Computed values

splitting of an acac ligand from adsorbed Rh(acac)3, giving adsorbed Rh(acac)2 and co-adsorbed acac, on the rhodium (211) surface precovered with 0.6 CH₃ per square nanometre, 1.78 nm² cell, acac: acetylacetonate
functional: harmonic transition-state theory on RPBE//rev-vdW-DF2
remark: any barrier to entering the layer is left out; DFT didn't follow the whole path; may be too fast, as any rise to the separated fragments isn't counted
log10 of the reaction probability per collision from the gas (300 °C, if the layer doesn't block it): -21.5

α-hydrogen elimination Ru(C2H5)Cp(CO)2* → Ru(CH3CH)Cp(CO)2* + H* over Ru(0001) precovered with 5.0 C₂H₅ per nm², 1.59 nm² cell
functional: harmonic transition-state theory on rev-vdW-DF2
remark: this method missed its lab check on clean surfaces' barriers; the layer rearranges into a higher form than its reference, and a lower one may exist; the search may have missed a lower arrangement of the layer; any barrier to entering the layer is left out; may be too fast, as any rise to the separated fragments isn't counted
log10 of the reaction probability per collision from the gas (300 °C, if the layer doesn't block it): -2.3

CH₃CH(CH₃)OH* → CH₃CH(CH₃)O* + H* on Mo(110) precovered with 2.7 CH₂CHCH₂/nm², 1.12 nm² cell
functional: harmonic transition-state theory on optB88-vdW//rev-vdW-DF2
remark: the same calculation in rev-vdW-DF2 missed its lab check on clean surfaces' barriers; the barrier may be too high, as the path starts above the reactants' lowest state; any barrier to entering the layer is left out; may be too fast, as any rise to the separated fragments isn't counted
log10 of the reaction probability per collision from the gas (300 °C, if the layer doesn't block it): -0.3